Computed values

Formula	Symmetry	System	Theory	Remark	Result	experiment
Zn2NCl	P3m1	-	PBE+rVV10L	-	lowest optical phonon at the zone centre (negative if imaginary) 72.10 cm⁻¹	-
CdI2-type hafnium(IV) selenide	-	-	r2SCAN+rVV10	-	lowest optical phonon at the zone centre (negative if imaginary) 106.5 cm⁻¹	-
orthorhombic Li2CuAlN2 (lithium copper aluminum nitride)	#31	-	PET-MAD-S 1.6 (machine-learned potential)	-	lowest optical phonon at the zone centre (negative if imaginary) 36.17 cm⁻¹	-
δ-tungsten mononitride	#187	-1.5% equibiaxial strain in (11-20)	GGA-PBEsol	-	lowest optical phonon at the zone centre (negative if imaginary) 498.2 cm⁻¹	-
rhombohedral lithium bismuthate	#161	constrained to the LiNbO3 lattice	GGA-PBEsol	-	lowest optical phonon at the zone centre (negative if imaginary) 159.2 cm⁻¹	-
orthorhombic MoRuSiGe	#25	-	PET-OMat-S (machine-learned potential)	-	lowest optical phonon at the zone centre (negative if imaginary) 50.02 cm⁻¹	-
rhombohedral InGa5P6 (indium gallium phosphide)	#146	-	GFN1-xTB (tight binding)	-	lowest optical phonon at the zone centre (negative if imaginary) 65.53 cm⁻¹	-
monoclinic Ni-Ti compound NiTi	#11	-4.5% biaxial strain parallel to (010), zero out-of-plane strain	PET-MAD-S 1.6 (machine-learned potential)	-	lowest optical phonon at the zone centre (negative if imaginary) 154.7 cm⁻¹	-
tetragonal Ru-Co-Ni compound Ru2Co3Ni3	#115	-	PET-OMat-S (machine-learned potential)	-	lowest optical phonon at the zone centre (negative if imaginary) 133.8 cm⁻¹	-
cubic ScRh3C (scandium rhodium carbide)	#221	constrained to the ErRh3C lattice	SevenNet-l3i5 (machine-learned potential)	-	lowest optical phonon at the zone centre (negative if imaginary) 86.95 cm⁻¹	-
α-aluminium oxide	-	under 9 GPa	GGA-PBEsol	-	lowest optical phonon at the zone centre (negative if imaginary) 318.1 cm⁻¹; mean electronic relative permittivity 3.227	Al2O3 (R-3c) at ambient pressure: electronic permittivity 3.1 (single crystal, 300 K)
tetragonal TlAl2CAs	#99	-	rev-vdW-DF2	-	lowest optical phonon at the zone centre (negative if imaginary) 60.93 cm⁻¹	-
cubic Mg-Ta compound Mg7Ta	#225	-	EAM (force field)	-	lowest optical phonon at the zone centre (negative if imaginary) 86.20 cm⁻¹	-
AlInGa2O6	Cm	-	MACE-MPA-0 (machine-learned potential)	-	lowest optical phonon at the zone centre (negative if imaginary) 82.47 cm⁻¹	-
rhombohedral ScBi2FeO6 (scandium bismuth iron oxide)	#146	+0.75% [0001] uniaxial strain	PET-OMat-S (machine-learned potential)	not the ground state	lowest optical phonon at the zone centre (negative if imaginary) 80.68 cm⁻¹	-
rhombohedral calcium carbonate	#167	under 5 GPa	GGA-PBEsol	-	lowest optical phonon at the zone centre (negative if imaginary) 57.88 cm⁻¹	-